Calculated properties

CsPaO3 (C2/m), (001) surface by r2SCAN+rVV10 -> ionization potential 4.18 eV
Ca1 F4 Tl2 (I4/mmm), (001)-oriented surface by r2SCAN+rVV10 -> ionization potential 5.79 eV